DFT results

| Crystal | Symmetry | System | Theory | Remark | Formation enthalpy [eV] |
|---|---|---|---|---|---|
| Y6ZnTe3S2 | C2/m | neutral antisite tellurium on the yttrium sublattice (TeY) (site 2 of 2), relative to the pure elements, supercell of 36 atoms | HSE06 hybrid DFT | doubtful: it includes the strain energy of another functional's geometry | 1.57 |
| HfTi4C2N3 | C2/m | neutral nitrogen-site vacancy (VN) (next to 1 Hf and 5 Ti), relative to the pure elements, supercell of 30 atoms | PET-OMat-S (machine-learned potential) | - | 2.78 |
| Cd6ZnTe7 | R3m | neutral interstitial oxygen (O_i), relative to the pure elements, supercell of 42 atoms | r2SCAN+rVV10 | doubtful: it includes the strain energy of another functional's geometry | -0.84 |
| TaNbMoP3 | Amm2 | neutral Mo-on-Ta antisite, 30-atom cell, from the pure elements | HSE06 hybrid DFT | doubtful: it includes the strain energy of another functional's geometry | 0.96 |